1. reduced-density amorphous InGaZnO4 (ρ = 5.53 g cm⁻³), In atom (neighbours O at 2.12, 2.14, 2.16, 2.17 and 2.32 Å; nearest metal Zn at 3.07 Å; 5.14 Å from the defect) at an O vacancy with one H 2.6 Å away (charge 0; as H on metal; the missing O was bonded to 4 In; the metals nearest to the vacant site are In at 2.1 Å, In at 2.2 Å, In at 2.6 Å, In at 2.7 Å and Ga at 3.6 Å): r2SCAN (remark: a learned potential made the glass; this form is never the stable one in HSE06) s contribution to the local spin moment in the PAW sphere 0.000 electrons, α minus β p-electron population in the atom's PAW sphere 0.000 electrons, d contribution to the atomic spin moment inside the PAW sphere 0.000 electrons